We ran r²SCAN on Ca2LaAg2 [P4/mbm, no. 127] and found that its absorption of a small sphere in water (400 to 700 nm) is 33 μm²/μm³ and its absorption of a small sphere in water (700 to 1350 nm) is 6.5 μm²/μm³.